First-principles data

Crystal	Method	Remark	Result
Zn (0001)/V-terminated SrVO3 (001) (cubic perovskite structure)	r2SCAN+rVV10	-	ideal work of separation 0.77 J m⁻²; metal–substrate work of adhesion W_a (not exceeding 2σ_metal) 0.77 J m⁻²; Young–Dupré contact angle 71 °; equilibrium interface separation d_eq 2.52 Å
I-42d CdGeAs2 (110) with an I-42d AgGaSe2 (110) overlayer, lattice match 3	r2SCAN+rVV10 with HSE06 band edges	this method missed its lab check	VBO (AgGaSe2 relative to CdGeAs2) -0.71 eV; CBO (AgGaSe2 relative to CdGeAs2) 0.23 eV
a-Hf0.5Ti0.5O1.71N0.19/GaN heterojunction	r2SCAN with hybrid band edges	a learned potential made the glass; this method failed a lab check: barrier for electrons	electron injection barrier 0.828 eV
Fm-3m Au(110) on I4/mcm Cr5B3(112)	r2SCAN+rVV10	-	ideal work of separation 3.48 J m⁻²; d_min (film–substrate) 2.13 Å; work function difference (Au minus Cr5B3) 0.01 eV